Simulation summary

Crystal & System & Functional & Remark & Desorption energy of the gaseous product [eV] \\
\hline
α-cristobalite SiO₂(101) with 4.9 × 10¹⁴ F atoms per cm² & etch step (*O)2SiF2 + HF(g) + H2O(g) → (*O)SiF3 + *OH + H2O(g) (HF breaking the Si-O back bond, with H2O as the proton's relay; once the site has reacted with 1 HF), surface unit cell of 1.63 nm² & HSE06-D3(BJ)//r2SCAN+rVV10 & not checked against measurements; a better way to the gas may need less & 0.45 \\